| formula | symmetry | method | resistivity times mean free path along worst axis [×10⁻¹⁶ Ω m²] |
|---|---|---|---|
| ZrTa2Sn | Cmcm | r²SCAN | 36.3 |
| CaAg2SnSe4 | #74 | r²SCAN | 70.9 |